Calculated properties

PW91 gives CoP4 (Immm) an electronic density of states near the Fermi level (within about 0.2 eV) of 0.462 states/eV per atom.